NiAs-type CrTe, -1.2% biaxial strain in the (11-20) plane; DFT-PBE; net magnetic moment μ: 1.7 μB/atom [experimental value: unstrained CrTe (hexagonal pyrrhotite structure, P63/mmc): saturation moment per atom 1.2 μB (0 K)]
Ge2BiSb3Te8 (space group Pm), -2.4% biaxial strain in the (001) plane, other dimensions held; rev-vdW-DF2; average distance from each atom to its closest neighbor: 2.964 Å; shortest Te–neighbor distance in the first coordination shell: 2.815 Å; maximum distance from Te to its first-shell neighbors: 3.202 Å
C, sheet, +2% uniaxial strain in its plane, at right angles to a shortest lattice vector; DFT-PBEsol; E_vac − EF: 4.4 eV
CuAsTe (space group Pnma); PBE+U+D3; density of states within about 0.4 eV of the Fermi energy: 0.192 states/eV per atom
ordered PtNiSi0.5Ge1.5 (space group #6); MACE-MPA-0 (machine-learned potential); volume per atom: 15 Å³/atom
SrPbO3 (space group Pm-3m); DFT-PBEsol; polycrystalline shear modulus in the Voigt-Reuss-Hill approximation: 64.09 GPa; Hill Young's modulus EH: 164.0 GPa; c11: 249.8 GPa; c12: 61.14 GPa; c44: 49.25 GPa; Voigt-Reuss-Hill Poisson ratio ν_VRH: 0.280
CuAu-ordered In0.5Ga0.5P; HSEsol; theoretical min. direct gap: 1.772 eV [experimental value: In0.5Ga0.5P (alloy, F-43m): band gap 1.98 eV]
TaNbW2 (space group F-43m), at 12 GPa; PET-OMAD-S (machine-learned potential); volume per atom: 16 Å³/atom